DFT results

At the r2SCAN meta-GGA level, monoclinic RbNb3O8 in P21/m shows an electronic permittivity by r2SCAN of 3.50.
According to r2SCAN meta-GGA, kawazulite (Bi2Te2Se) has an electronic permittivity by r2SCAN of 19.77.